DFT results

According to rev-vdW-DF2, the band of the symmetric C-H stretch of CH3 bonded to Si (2 modes per cell) at the reacting site after the step O-H* + SiMe3(OMe) → O-SiMe2(OMe)* + CH4 on amorphous SiO2 with 4.1 OH per nm² (1.5 nm² cell) (remark: one small patch, and a learned potential made the glass; the product may have lower forms) has an average length of the bonds undergoing the stretching vibration of 1.102 Å.